Formula & Space group & Case & Functional & Remark & Result \\
\hline
gaseous La(OMe)3 & - & name: trimethoxolanthanum & r2SCAN-D4//ωB97X-D3(BJ) & not checked against measurements & vertical ionisation energy (VIE) 8.13 eV; adiabatic IE 7.98 eV; EA_v 0.40 eV; electron affinity (adiabatic) 0.47 eV; VDE (anion) 0.58 eV \\
amorphous Si3N4 film surface with NH2 and NH site densities of 4.3 and 4.3 nm⁻², respectively & - & reaction N-H* + TiBr4 → N-TiBr3* + HBr, 1.16 nm² periodic slab, gas held at 10 Pa & transition-state theory on optB88-vdW//r2SCAN+rVV10 & r2SCAN+rVV10 missed its lab check on sticking probabilities; its edge-sharing tetrahedra may be unusually reactive; one patch of a glass that a learned potential made; the saddle may be that of another motion; the slab has a lower form & decadic logarithm of the reaction probability per incident molecule at 250 °C 0.0 \\
the reaction Rh(acac)(CO)2* → Rh(CH3C(O)CHC(CH2)O)(CO)2* + H* on Rh(111) precovered with 10.2 H per nm² & - & 1.57 nm² cell, acac: acetylacetonate & RPBE//rev-vdW-DF2 & - & transition-state energy relative to the adsorbed reactant 0.70 eV; transition-state energy relative to the gas-phase reactant 0.30 eV; ΔΔE_TS (covered − clean, each vs. gas phase) 0.55 eV \\
surface decomposition of CH2CHC* to CHCHC* + H* on the Al termination of Al3Ta(110) & - & - & harmonic transition-state theory on r2SCAN+rVV10//rev-vdW-DF2 & the same calculation in rev-vdW-DF2 missed its lab check on barriers & log10(k1/s⁻¹), forward step, T = 200 °C 0.8; log10(k1/s⁻¹), forward step, T = 300 °C 3.0; log10(k1/s⁻¹), forward step, T = 400 °C 4.5; common logarithm of the rate constant of the back reaction in s⁻¹ per site, at 300 °C and unit coverages 5.1 \\
appearance of I⁺ from gaseous SnCl3I under electron impact (co-products: SnCl3 + 2 e⁻) & - & - & ωB97M-V//ωB97X-D3(BJ) & not checked against measurements & thermodynamic threshold (T = 0 K) 12.66 eV \\
rutile TiO2 with 1 Lu for Ti and 1 interstitial H in 8 formula units & - & lowest arrangement found, stress-free, space group P1, the ideal rutile cell's axes a ≤ b & DFT-PBEsol & not checked against measurements & length of lattice vector a 4.609 angstrom; lattice parameter b 4.733 angstrom; cell parameter along the c axis 3.003 angstrom; formula unit volume Vfu 32.72 Å3; largest absolute difference between a cell angle and 90° 2.5 degrees \\
Cu (copper) & Fm-3m, No. 225 & C-O pair (interstitial C and interstitial O), supercell: 108 sites, separation: 2.75 Å, shared host neighbors: 2, Cu neighbors: 6 for C, 6 for O & RPBE on rescaled r2SCAN geometries & not checked against measurements & binding energy (positive for attraction) -0.112 eV \\
interstitial O near the interface of amorphous SiO2 on amorphous InGaZnO4 & - & 1.6 Å into the amorphous SiO2 from interface 2, bonded to 2 O at charge +2, bonded to 2 Si at charge -2, Fermi level at the VBM of amorphous InGaZnO4, against O2 molecules & DFT-r2SCAN & one site in one model; the defect moves or rebonds away from this site; not converged with the cell's size; not checked against measurements & formation energy for a defect charge of -1 2.61 eV; formation energy for a defect charge of -2 3.67 eV \\
dissociation of gaseous LiF into Li and F atoms & - & - & B2GP-PLYP-D3(BJ)//ωB97X-D3(BJ) & not checked against measurements & bond dissociation energy D_0 5.82 eV \\
SnCl4 adsorbed on the clean RuAl(110) surface & - & adsorbed without dissociation, 1.00/nm² & r2SCAN+rVV10 & partly dissociated, with a bond stretched by over 18%; at best metastable, as a reacted form is lower in r2SCAN+rVV10 & surface distortion energy 0.22 eV; deformation energy of the adsorbate 3.95 eV; interaction energy of the deformed adsorbate and surface -8.03 eV; Ec^nl contribution to E_ads -0.61 eV; ΔZPE of adsorption -0.01 eV; maximum harmonic frequency of the adsorbate 371 cm^-1 \\
C2H6 on the bare (110) surface of rutile TiO2 & - & adsorbed without dissociation, 0.87/nm² & r2SCAN+rVV10 & - & shortest H_ads–Ti_surf bond distance 2.44 angstrom; largest change in C-H bond length on adsorption 0.008 angstrom; largest adsorption-induced change in C-C bond length 0.001 angstrom \\
atomic O on the Ni/Si-terminated NiSi(111) surface & - & axes b < a < c, the most weakly bound atom of an adsorbed layer of 5.2 O atoms/nm² (4 per cell), with the others left on the surface, most stable site & rev-vdW-DF2 & the layer reconstructs the surface, and other reconstructions may be lower & lowest of the three vibrational frequencies of O (host atoms fixed) 271 cm^-1; frequency ν of the second stiffest of the three localized O modes with the host held fixed 370 cm^-1; ν_max(O) (highest of 3 modes, fixed host) 761 cm^-1 \\
TiN(100) (clean surface) & - & tricarbonyl(trimethylenemethane)ruthenium adsorbed on a full inhibitor layer of benzenethiol (bound by PhSH → C6H5S* + ½ H2; 2.8 per nm²), less one molecule per cell,, 1.78 nm² surface unit cell & transition-state theory on optB88-vdW//r2SCAN+rVV10 & not checked against measurements; its electronic state is in doubt; with estimated vibrations & Ea(molecular desorption, 250 °C) in the Arrhenius rate law 1.16 eV; log10 of the first-order rate constant for molecular desorption in s⁻¹ at 150 °C 5.6; log10 of the first-order rate constant for molecular desorption in s⁻¹ at 250 °C 8.2; log10 of the first-order rate constant for molecular desorption in s⁻¹ at 350 °C 10.0 \\
free-standing ZrO2 slab (parent phase: polar orthorhombic Pca21, orientation: (101), cation layers: 8) & - & 3 adsorbed H2O per face in a 37 Å² cell, negative face given 1 H⁺ taken from the positive face, polar direction c & one-shot HSE06 on r2SCAN+rVV10 orbitals and geometries & not checked against measurements; sensitive to the arrangement of H; the k-mesh can miss a band edge & ionization potential of the positively poled surface 6.28 eV; ionization energy (IE) at the face with negative polarization charge 6.53 eV; P+ surface electron affinity 0.89 eV; E_vac − E_CBM at the negative polar face 1.14 eV; calculated band gap Eg (counting any surface states) 5.39 eV \\
gaseous (1,5-cyclooctadiene)(ethylcyclopentadienyl)iridium (Ir(EtCp)(cod)) & - & C atom (bonded to 2 H and 2 C; C-C 1.50 to 1.52 Å), isolated molecule & HSE06 ΔSCF on r2SCAN+rVV10 geometries & its lab check passed, but lacked some of these elements & C 1s binding energy (referenced to the vacuum level, calibrated to one measured line) 290.67 eV; XPS chemical shift of C 1s vs. C bonded to 4 H in CH4(g) -0.17 eV \\
Bi substituting for Al at the Σ7 (321)[-111] symmetric tilt grain boundary in fcc Al & - & one Bi atom per 0.30 nm² of boundary, pulled along its normal at 0 K with the lateral lattice held, 52-site bicrystal 4.9 Å across at its narrowest with boundaries 14 Å apart, strain counted from the clean bicrystal's length, tension positive & RPBE & a rearranged structure's, as it has already given way in part & stress along the loading direction at 12% strain 4.3 GPa; stress along the loading direction at 15% strain 5.2 GPa; stress along the loading direction at 18% strain 6.1 GPa \\
F loss from SiF3I* to give SiF2I* and F* on Si-terminated C49-TiSi2(021) (a axis shortest, b axis longest) & - & - & harmonic transition-state theory on RPBE//rev-vdW-DF2 & a pose with a barely broken bond is lower; the path may rise further; only an estimate, as no saddle converged & common logarithm of the rate constant of the back reaction in s⁻¹ per site, at 300 °C and unit coverages 5.8 \\
the aqueous reaction HCl + SiF2(OH)(OSiH3) → SiH3(OH) + SiF2Cl(OH) & - & undissociated molecules at 1 mol/L in pure water, no explicit solvent & LC-ωPBE-D3(BJ)/SMD//B3LYP-D4 & checked against only a few measurements & Gibbs free energy of reaction at 25 °C 26.5 kJ/mol \\
amorphous In-Ga-O with In:Ga = 1:5 & - & O atom (neighbours Ga at 1.88 Å (which has 4 O), Ga at 1.90 Å (4 O), Ga at 2.01 Å (4 O); 2.87 Å from the defect) at an O vacancy (charge +1; the missing O was bonded to 3 Ga; nearest metals Ga at 1.7 Å, Ga at 1.9 Å, Ga at 2.2 Å, Ga at 3.4 Å and Ga at 3.5 Å) & LAK on r2SCAN geometries & not checked against measurements; a learned potential made the glass; this form is never the stable one in HSE06 & ¹⁷O Fermi contact term -96.0 MHz; ¹⁷O hyperfine tensor eigenvalue closest to zero -82.0 MHz; intermediate-magnitude principal value of the ¹⁷O hyperfine tensor -82.0 MHz; ¹⁷O hyperfine principal value (largest in magnitude) -125 MHz \\
InGaZnO4 (amorphous) & - & Ga atom (bonded to 4 O; 3.26 Å from the defect) at an O vacancy holding two H (charge 0; as two H on metals; the missing O was bonded to 2 In and 1 Zn; nearest metals In at 2.0 Å, In at 2.4 Å, Zn at 3.2 Å, Ga at 3.3 Å and Ga at 3.6 Å) & LAK on r2SCAN geometries & such values missed their lab check; a learned potential made the glass & nuclear quadrupole coupling constant C_Q of ⁷¹Ga 25.1 MHz \\
Al2O3(0001) (α phase, clean surface) & - & C atom (bonded to 4 F) of intact adsorbed CF4, θ = 0.73 nm⁻² & r2SCAN ΔSCF on r2SCAN+rVV10 geometries & its lab check passed, but had no case like this; less sure, as electrons probably drifted into a level that the hole pulls down & C 1s core-electron binding energy (CEBE) from the adsorbate-free substrate's vacuum level on a scale anchored to one measured line 301.52 eV \\
amorphous SiO2 with 4.1 OH/nm² & - & reaction [C11H19O2]* + Ru(EtCp)2 → EtCp* + [C11H19O2]Ru(EtCp)* (Ru(EtCp)2 = bis(ethylcyclopentadienyl)ruthenium) at a full inhibitor layer of 2,2,6,6-tetramethyl-3,5-heptanedione (enol) (bound by Hthd + OH* → C11H19O2* + H2O; 1.4 per nm²), less one molecule per cell,, 1.45 nm² surface unit cell & r2SCAN+rVV10 & not checked against measurements; from a constrained structure, not a true saddle; one patch of a glass that a learned potential made; the slab has a lower form & ΔE‡ relative to the separated reactants 5.49 eV; reaction barrier from the adsorbed state 6.48 eV \\
hydroxylated m-HfO2(-111) slab with 2.3 singly coordinated and 2.3 bridge-bonded OH groups per nm² of surface & - & C atom (in C13H17HfO; bonded to 3 H and O) of the adsorbed product of the step O-H* + Hf(MeCp)2Me(OMe) → O-Hf(MeCp)2(OMe)* + CH4, θ = 0.76 nm⁻² & r2SCAN ΔSCF on r2SCAN+rVV10 geometries & its lab check passed, but had no case like this; the product may have lower forms & C 1s core-electron binding energy (CEBE) from the adsorbate-free substrate's vacuum level on a scale anchored to one measured line 291.31 eV \\
CuAl2 (copper dialuminide) & I4/mcm, No. 140 & free-standing 0.57 nm thick (110) film, 5 atomic layers, Al termination on both faces, as-cut d12 = 1.35 Å to the subsurface Al layer, ordered O overlayer on the top face, coverage 4.9 atoms nm⁻², T = 300 K, I ∥ [1-1-1] & PBEsol on rescaled r2SCAN geometries & not checked against measurements & G_ball/W (ΔEF = -0.2 eV) 1.91 G₀/nm; G_ball/W (ΔEF = -0.1 eV) 2.27 G₀/nm; G_ball/W (ΔEF = +0.1 eV) 3.85 G₀/nm; G_ball/W (ΔEF = +0.2 eV) 4.55 G₀/nm \\
AlH2Cl* dissociation to AlH2* + Cl* on the (110) face of the γ phase of TiAl, Al-terminated & - & - & rev-vdW-DF2 & this method puts whole depositions too far uphill; a bond is so stretched that an adsorbate may be little more than its pieces & ΔE_rxn (species adsorbed separately) 0.48 eV \\
CH2CO adsorbed on Ir(111) & - & - & rev-vdW-DF2 & this method missed its lab check & chemisorption or physisorption energy (negative if bound) -1.84 eV; ΔE_form with CH4, H2O and H2 gases as the energy reference 2.02 eV \\
decomposition of adsorbed CH3C(C)C(C)(CH3)O to adsorbed CH3C(C)C(CH3)O and adsorbed atomic carbon on the Ru(0001) surface & - & - & rev-vdW-DF2 & not checked against measurements & ΔE_rxn (species adsorbed separately) -0.55 eV \\
hexagonal gallium(III) nitride & - & gallium-site rhodium, total magnetic moment 1 μB for q = +1 and 2 μB for q = 0 & DFT-HSE06 & such energies were too low in their lab check & Eem for electron capture at q = +1 (vertical, if radiative) 1.15 eV; vertical defect-to-conduction-band transition energy, initial charge 0 2.36 eV; photon energy of vertical emission on hole capture at charge 0, if radiative 0.85 eV; vertical absorption energy for exciting a valence band electron to the defect at charge +1 2.06 eV \\
w-aluminum nitride & - & interstitial tin (Sn_{i}) diffusion, path: the lowest for long-range travel within one plane, charge 0 & DFT-PBEsol & depends on the cell's size; a rival form or path lies close; not checked against measurements & activation volume for migration (positive when the barrier increases with pressure) 1.1 Å3; strain derivative of the migration barrier for biaxial strain in the (001) plane (tensile positive) 193 meV/%; (∂Em/∂ε)_min over orientations, uniaxial stress along [100], tension positive 45 meV/%; largest (most positive) strain coefficient of the migration energy among orientations, under uniaxial tension along [100] 79 meV/% \\
ZrN (zirconium mononitride) & Fm-3m, No. 225 & free-standing 0.62 nm diameter [111] nanowire, 20 atoms per unit cell, composition Zr10N10 & RPBE on rescaled r2SCAN geometries & - & largest atomic moment, m_max 0.30 μB; minimum local magnetic moment (negative if antiparallel to the largest) -0.08 μB; sum of local magnetic moments per 20-atom cell 0.68 μB \\
ion-pair production in the gas phase (e + ZrOCl → ZrCl⁺ + O⁻ + e) & - & - & B2GP-PLYP-D3(BJ)//ωB97X-D3(BJ) & not checked against measurements & thermodynamic threshold (T = 0 K) 13.16 eV \\
V_Si near the interface of 4H-SiC with SiO2 on both polar c-plane faces & - & 0.7 Å into the 4H-SiC from interface 1, the Si face, (0001), of 4H-SiC against SiO2, at a site bonded to 3 C + 1 O & HISS & one site in one model; a metastable level in HSE06; includes a wider rearrangement of the stack; its rebonding leaves an atom further out short of a bond; not converged with the cell's size; a broken-symmetry spin state; the same calculation in HSE06 missed its lab check & E(-1/-2) − EV in terms of the 4H-SiC valence band edge 2.63 eV \\